DFT results

DFT (r2SCAN) run on Co6 Ga3 Ge1 Mn6 (#166), (0001) facet finished: surface energy = 1.83 J/m²
G₀W₀@r2SCAN run on Al2 Ga1 Ni5 (#65) finished: lifetime of electrons at 2 eV by G0W0 = 5.8 fs, inelastic mean free path of electrons at 2 eV by G0W0 = 6.3 nm, inelastic mean free path of electrons at 5 eV by G0W0 = 2.1 nm, lifetime of holes at 2 eV by G0W0 = 3.6 fs, inelastic mean free path of holes at 2 eV by G0W0 = 0.4 nm
DFT (r2SCAN) run on Fe1 N1 Zr3 (#63), (001) facet finished: surface energy = 1.98 J/m²
r2SCAN+U run on Li4V7O12 (C2/m) (remark: without LO-TO splitting) finished: highest zone-center phonon frequency = 594 cm⁻¹
DFT (r2SCAN) run on Al2 C1 W3 (#213) finished: formation energy = -0.04 eV per atom
an independent-particle absorption spectrum (r2SCAN+rVV10, shifted to G0W0's gap) run on O6 Sn1 Ti2 (#162), gap: G0W0, wavelength: 800, thickness: 500 finished: calculated height of the onset of absorption above the band gap = 0.70 eV, refractive index at 800 nm = 2.29, birefringence at 800 nm = 0.145
DFT (r2SCAN) run on Li1 O6 Ti3 (#8) (remark: the magnetic order is undecided) finished: largest atomic moment = 0.29 μB, magnetisation = 0.11 T, size of the spin polarisation at Fermi level = 100 %, lead of parallel spins over the best other order = 1 meV per magnetic atom
DFT (r2SCAN) run on 8H-SiC, (11-20) facet finished: ionization potential = 5.56 eV [lab value: SiC (cubic, F-43m): ionisation energy = 7 eV (photoemission threshold)]